Computed values

RPBE predicts that H2S on unpassivated IrO2(110) (coverage 0.83 per nm², intact) (remark: the thin slab distorts; at best metastable, as a reacted form is lower in r2SCAN+rVV10) has a shortest bond from adsorbate S to surface Ir of 2.35 angstrom.
r2SCAN+rVV10 predicts that MeSH adsorbed on bare Ir(111) (coverage 0.98 per nm², intact) has a shortest bond from adsorbate S to surface Ir of 2.31 angstrom, a largest S-H bond length change, adsorbed minus free molecule of 0.011 angstrom, a largest C-H bond length change, adsorbed minus free molecule of 0.003 angstrom and a largest S-C bond length change, adsorbed minus free molecule of 0.002 angstrom.